Calculated properties

Calculations on V2Fe (No. 15) (in the Mn2Fe lattice) with r²SCAN yield a density of states N(E) averaged over approximately EF ± 0.2 eV of 1.043 states/eV per atom.

With PBEsol, we obtain for TiSe (No. 187) a density of states N(E) averaged over approximately EF ± 0.2 eV of 0.212 states/eV per atom and a mean Fermi velocity ⟨vF⟩ of 2.310 10⁵ m/s.

Calculations on Heusler TiNi2Ga (No. 225) with WC yield a density of states N(E) averaged over approximately EF ± 0.2 eV of 0.840 states/eV per atom and a mean Fermi velocity ⟨vF⟩ of 2.753 10⁵ m/s.

Calculations on RhCu4Al5 (No. 83) with WC yield a density of states N(E) averaged over approximately EF ± 0.2 eV of 0.227 states/eV per atom.

With LDA, we obtain for Ta2Pt3 (I4/mmm) a density of states N(E) averaged over approximately EF ± 0.2 eV of 0.554 states/eV per atom.

With rMGGAC, we obtain for CoGa2 (No. 123) ((110) in-plane biaxial strain of -1%) a density of states N(E) averaged over approximately EF ± 0.2 eV of 0.513 states/eV per atom and a mean Fermi velocity ⟨vF⟩ of 5.519 10⁵ m/s.

With TM, we obtain for A15 V3Pt (+0.75% uniaxial deformation along [110]) a density of states N(E) averaged over approximately EF ± 0.2 eV of 1.432 states/eV per atom.

With LDA, we obtain for Sn2Ge3C (No. 156) (under biaxial strain of +2.4% in the (10-10) plane, other dimensions fixed) a density of states N(E) averaged over approximately EF ± 0.2 eV of 0.121 states/eV per atom.

Calculations on NbCd2 (No. 191) with r²SCAN yield a density of states N(E) averaged over approximately EF ± 0.2 eV of 0.875 states/eV per atom, a mean Fermi velocity ⟨vF⟩ of 2.468 10⁵ m/s, a free-carrier plasma energy averaged over all directions of 2.882 eV, an in-plane Drude plasma frequency of 2.054 eV, a free-carrier plasma energy in the c direction of 4.060 eV and a direction-averaged ρλ of 21.74 10⁻¹⁶ Ω m².

With HSE12, we obtain for PbWO3 (No. 221) a density of states N(E) averaged over approximately EF ± 0.2 eV of 0.318 states/eV per atom.

Calculations on LaRh2Si2N (No. 139) ((100) in-plane biaxial strain of +1.5%) with PBEsol yield a density of states N(E) averaged over approximately EF ± 0.2 eV of 0.398 states/eV per atom, a ΔE vs. the undeformed cell of 5.888 meV atom⁻¹ and a mean in-plane normal stress in the tension-positive convention of 3.996 GPa.

Calculations on Al4N3Sb (No. 8) with HSE06 yield a density of states N(E) averaged over approximately EF ± 0.2 eV of 0.205 states/eV per atom.

Calculations on CsVS2 (C2/c) (on the lattice of CsVSe2) with vdW-DF-cx yield a density of states N(E) averaged over approximately EF ± 0.2 eV of 0.672 states/eV per atom, a DOS spin polarization near EF of -65.96 % and a largest on-site spin moment of 0.608 μ_B.

Calculations on LaYSeP (No. 160) with r²SCAN yield a density of states N(E) averaged over approximately EF ± 0.2 eV of 0.359 states/eV per atom, a mean Fermi velocity ⟨vF⟩ of 6.412 10⁵ m/s, a free-carrier plasma energy averaged over all directions of 4.233 eV, an in-plane Drude plasma frequency of 4.433 eV, a free-carrier plasma energy in the c direction of 3.802 eV and a direction-averaged ρλ of 19.34 10⁻¹⁶ Ω m².

With BEEF-vdW, we obtain for Cu5Ge (No. 12) a density of states N(E) averaged over approximately EF ± 0.2 eV of 0.318 states/eV per atom.

With PBEsol, we obtain for Hf6PtAl2 (No. 189) ((11-20) in-plane biaxial strain of -1%) a density of states N(E) averaged over approximately EF ± 0.2 eV of 0.843 states/eV per atom, a ΔE vs. the undeformed cell of 2.815 meV atom⁻¹ and a mean in-plane normal stress in the tension-positive convention of -2.299 GPa.